Computed values

- Ag2CdGeSe3Te in Cm, +1.6% biaxial strain in the (010) plane: PET-OMat-S (machine-learned potential) lowest q = 0 optical phonon frequency ν_opt (minus sign if imaginary) 27.77 cm⁻¹
- Co7Al in Fm-3m, uniaxial [001] strain of +1.5%: DFT (LDA) mean atomic volume 10.3 Å^3/atom
- K2ScCl5 in P4/mmm: WC (remark: without LO-TO splitting) highest-frequency Γ mode without LO–TO splitting 338 cm⁻¹
- Ca2Pt3Ag in R-3m: PET-OMAD-S (machine-learned potential) elastic stiffness coefficient c44 41.29 GPa, Poisson's ratio from the Hill-averaged bulk and shear moduli 0.312, longitudinal acoustic velocity (polycrystalline average) 4.117 km s⁻¹, polycrystalline transverse sound velocity 2.154 km s⁻¹, Debye temperature ΘD from the average sound velocity 269.8 K
- AlIn5SbAs5 in P1: DFT-PBEsol G_VRH 23.58 GPa, aggregate Young's modulus Y (VRH) 61.07 GPa, highest Γ-point phonon frequency of the simulation cell 311.6 cm⁻¹, ΔH_mix relative to In6SbAs5 (Cm) and Al6SbAs5 (Cm) 4.829 meV atom⁻¹, Poisson's ratio from the Hill-averaged bulk and shear moduli 0.295, calculated Vickers hardness (empirical relation) 3.561 GPa
- SbCrF6 in R-3: DFT-PBEsol (remark: without LO-TO splitting) highest-frequency Γ mode without LO–TO splitting 556 cm⁻¹
- ordered CuGaSe1.5Te0.5 in C2, shear strain of +2.4% between the [100] and [010] directions: vdW-DF3-opt2 (remark: doubtful: the gap is so narrow that the bands may be crossed or inverted) calculated lowest direct bandgap 0.052 eV
- InGa3P2Sb2 in P3m1: DFT-HSE06 lowest q = 0 optical phonon frequency ν_opt (minus sign if imaginary) 40.60 cm⁻¹
- CsAlSi in P-6m2: DFT-PBEsol G_VRH 21.29 GPa, aggregate Young's modulus Y (VRH) 52.39 GPa, elastic stiffness coefficient c11 91.92 GPa, elastic stiffness coefficient c12 31.03 GPa, elastic stiffness coefficient c13 4.60 GPa, elastic stiffness coefficient c33 50.09 GPa
- In4Sb3Bi in P-43m, +4.5% biaxial strain in the (001) plane, other dimensions held: DFT-PBEsol (remark: without LO-TO splitting) highest-frequency Γ mode without LO–TO splitting 146 cm⁻¹
- Zr4PtCu in I422: r²SCAN-L electronic density of states near the Fermi level (within about 0.2 eV) 1.091 states/eV per atom
- Rb2BaSn2Te4 in C2/m: DFT-r2SCAN mean atomic volume 40.6 Å^3/atom